First-principles data

When Ru(CO)3 on CsCl-type RuSi(110) terminated by both Ru and Si is calculated with rev-vdW-DF2, the sum of net atomic Bader charges over the adsorbate is -0.68 e, the adsorbate-induced work function change, one adsorbate per 0.97 nm² is 0.57 eV and the highest harmonic wavenumber of the adsorbate is 1996 cm^-1.
We ran PBE0-D3(BJ)/SMD//B3LYP-D4 on the Si–O bond-breaking reaction of HF with the zirconium silicate cluster Si(OH)3-OZr(OH)3 in water (explicit solvation by 3 further H2O, 1 mol dm⁻³ etchant, associative mechanism as an alternative to the lowest route found) (remark: this method missed its lab check; the metal has fewer neighbors than in many solids, so may react far more easily than its film; the metal may hold too few waters; forms with a further bridge, which can be much lower, were left out) and found that its Gibbs energy of activation at 25 °C taken as the largest increase from the reactants or any preceding minimum is 66.7 kJ mol⁻¹.